Calculated properties

When wurtzite-phase Ga$_{0.75}$Sc$_{0.25}$N in which 4.17% vacancies on the cation sublattice are compensated by 4.17% vacancies on the nitrogen sublattice (stress-free, single Ga$_{34}$Sc$_{12}$N$_{46}$ special quasirandom structure, collective polarization reversal through the hexagonal-BN-like intermediate) is calculated with HSE06 on r2SCAN+rVV10 geometries (remark: includes an atom's hop to another site), the computed E$_{gap}$ (at the transition state) is 1.62 eV.
When planar-constrained hexagonal h-AlN with 8.33% of the cations replaced by Lu (film constrained in plane to the (0001) net of the wurtzite phase, equibiaxial strain -2%, alloy modeled by one Al$_{44}$Lu$_4$N$_{48}$ SQS) is calculated with HSE06 on r2SCAN+rVV10 geometries (remark: this method missed its lab check), the computed E$_{gap}$ (counting any defect levels) is 4.10 eV.
We ran HSE06 on r2SCAN+rVV10 geometries on Pca2₁ Hf$_{0.5}$Zr$_{0.5}$O$_2$ with 6.25% Sc on cation sites, compensated by vacancies on 1.56% of O sites ((111) film, +2% biaxial strain, one Hf$_{15}$Zr$_{15}$Sc$_2$O$_{63}$ SQS) (remark: not checked against measurements) and found that its computed E$_{gap}$ (counting any defect levels) is 5.06 eV.
We ran HSE06 on r2SCAN+rVV10 geometries on zb-Al$_{0.67}$Sc$_{0.33}$N:Gd with Gd on 4.17% of cation sites (σ = 0, single SQS configuration, Al$_{30}$Sc$_{16}$Gd$_2$N$_{48}$) (remark: this method missed its lab check; 4f levels left out) and found that its computed E$_{gap}$ (counting any defect levels) is 3.78 eV.